{"formula": "neutral complex [Ru(C6H5O7)(H2O)3] in water", "case": "octahedral, doublet, ligand bound by 1 alcohol O and 2 carboxyl O, protonated at carboxyl O; ligand, in any protonation state: citrate", "xc": "ωB97M-V/SMD//B3LYP-D4 with no outer waters", "Wiberg bond order from Ru to the ligand's alcohol O": 0.76, "lowest Wiberg bond order from Ru to the ligand's carboxyl O": 0.43, "highest Wiberg bond order from Ru to the ligand's carboxyl O": 0.44, "lowest Wiberg bond order from Ru to water": 0.26, "highest Wiberg bond order from Ru to water": 0.29}